* Sc6B2TlSn (Fm-3m, No. 225): PET-OMat-S (machine-learned potential) bulk modulus B 84 GPa
* WRbN2F (P4/mmm, No. 123): PBEsol bulk modulus B 165 GPa
* ordered Sn0.625Si0.375 (P-43m, No. 215): PBEsol bulk modulus B 55 GPa
* ordered Sn0.6Si0.2Ge0.2 (Pm, No. 6): PET-OMat-S (machine-learned potential) bulk modulus B 44 GPa
* SrSnPb2 (P4/mmm): PBE bulk modulus B 37 GPa
* Sn2CuAu (P-3m1, No. 164): PBE bulk modulus B 76 GPa
* VGe2Sb (R3m, No. 160): PET-MAD-S 1.6 (machine-learned potential) bulk modulus B 54 GPa
* CdSb4 (P21/c): PET-MAD-S 1.6 (machine-learned potential) bulk modulus B 32 GPa
* TiMo3C2N2 (P3m1): MACE-MPA-0 (machine-learned potential) bulk modulus B 337 GPa
* WTiO5 (Pmn21, No. 31): PBEsol bulk modulus B 152 GPa
* Al3InGa4O12 (P-3m1): MACE-MPA-0 (machine-learned potential) bulk modulus B 185 GPa
* ordered In0.6Al0.4P (I-4m2, No. 119): PET-OMAD-S (machine-learned potential) bulk modulus B 72 GPa
* Nb2HfCN2 (P-3m1, No. 164): MACE-MPA-0 (machine-learned potential) bulk modulus B 268 GPa
* SnZr2SiO8 (I-4m2, No. 119): PBE bulk modulus B 186 GPa
* Ti2BC (P21/m, No. 11): PET-OMat-S (machine-learned potential) bulk modulus B 203 GPa
* Al4Ni3Mn (P4/mmm, No. 123): MACE-MPA-0 (machine-learned potential) bulk modulus B 142 GPa
* BiScSb2Te6 (Pm, No. 6): PBE+D3(BJ) bulk modulus B 35 GPa
* Rh2SbSe8 (P-1, No. 2): PET-OMAD-S (machine-learned potential) bulk modulus B 57 GPa
* NiPdIr2Si3Ge (Pm, No. 6): MACE-MPA-0 (machine-learned potential) bulk modulus B 173 GPa
* LaSi2NbO8 (I-4m2, No. 119): r2SCAN bulk modulus B 188 GPa
* Sn2Ge2S3Te (Pm, No. 6): LDA bulk modulus B 40 GPa
* CoMnSeTe (P3m1, No. 156): MACE-MPA-0 (machine-learned potential) bulk modulus B 63 GPa
* SnHfSi2O8 (I-4m2, No. 119): MACE-MPA-0+D3(BJ) (machine-learned potential) bulk modulus B 215 GPa
* ScInAlGaO6 (R3): PBEsol bulk modulus B 199 GPa